DFT results

Crystal & Space group & System & Method & Remark & Isotropic ²⁹Si hyperfine coupling a [MHz] & Axial ²⁹Si hyperfine coupling b (A∥ = a + 2b) [MHz] \\
\hline
sinoite (disilicon dinitride oxide) & - & vanadium atom occupying a Si lattice site, charge -1, spin 1, about C1 symmetry, nucleus: Si with 1 O at 1.64 Å and 3 N at 1.67 to 1.74 Å, 3.2 Å from the atom with the most spin & HSE06 hybrid DFT & the isotropic part lacks core polarization & -10.7 & -0.79 \\
diamond cubic Si & Fd-3m & Be on Si's site, charge -1, spin 1/2, about Cs symmetry, nucleus: Si with 4 Si at 2.36 to 2.37 Å, 3.91 Å from the atom with the most spin, mean of 2 alike & r2SCAN on HSE06 geometries & probably depends on the cell's size; the isotropic part lacks core polarization & -9.57 & -3.79 \\
4H-silicon carbide & - & Tc atom occupying a Si lattice site, 4H polytype, charge +1, spin 1, on the quasi-cubic site of Si, about C3v symmetry, nucleus: Si with 4 C at 1.87 to 1.91 Å, 3.09 Å from the atom with the most spin, mean of 3 alike & r2SCAN on HSE06 geometries & the isotropic part lacks core polarization & -24.7 & -2.20 \\
beta-Si3N4 & P63/m & Si on N's site next to Ti on Si's site, charge +3, spin 1, on the N site with 3 Si at a mean 1.74 Å, about Cs symmetry, nucleus: Si with 4 N at 1.70 to 1.76 Å, 2.8 Å from the atom with the most spin & DD-PBE0 on HSE06 geometries & the isotropic part lacks core polarization & -1.39 & -0.56 \\
hafnon (hafnium silicate) & - & Ni atom occupying a Hf lattice site, charge 0, spin 1, about C1 symmetry, nucleus: Si with 4 O at 1.61 to 1.64 Å, 3.58 Å from the atom with the most spin & HSE06 hybrid DFT & the isotropic part lacks core polarization & -5.35 & -0.75 \\
zircon-type ZrSiO$_{4}$ & - & La atom occupying a Zr lattice site paired with H in an interstitial position, charge +1, spin 1/2, about C1 symmetry, nucleus: Si with 4 O at 1.60 to 1.68 Å, 1.68 Å from the atom with the most spin & PBEsol on HSE06 geometries & this charge is never the stable one; the isotropic part lacks core polarization & 12.7 & -0.45 \\
zinc blende SiGe & - & Fe atom occupying a Si lattice site, an ordered alloy, charge -1, spin 5/2, about Td symmetry, nucleus: Si with 4 Ge at 2.39 to 2.40 Å, 7.85 Å from the atom with the most spin, mean of 12 alike & PBEsol on HSE06 geometries & the ground state is unsure; the isotropic part lacks core polarization & -1.34 & -0.31 \\
alpha-quartz SiO2 & P3221 & C on Si's site next to Zr on Si's site, charge -1, spin 1/2, about C1 symmetry, nucleus: Si with 4 O at 1.61 to 1.63 Å, 2.57 Å from the atom with the most spin & HSE06 hybrid DFT & a lower, rearranged state exists; the isotropic part lacks core polarization & -6.99 & -1.38 \\
A-type lanthanum oxide & - & Si atom occupying a La lattice site, charge 0, spin 1/2, about Cs symmetry, nucleus: Si with 4 O at 1.65 to 1.68 Å, part of the defect, 3.95 Å from the atom with the most spin & HSE06 hybrid DFT & this charge is never the stable one; probably depends on the cell's size; the isotropic part lacks core polarization & -16.7 & -0.36 \\